formula	system	theory	remark	E − E_ZB [meV atom⁻¹]
rock-salt ZnSe	-	DFT (PBE)	doubtful: it includes the strain energy of another functional's geometry	313.0
4H-ZnS	P63mc before relaxation	DFT (PBE)	-	1.44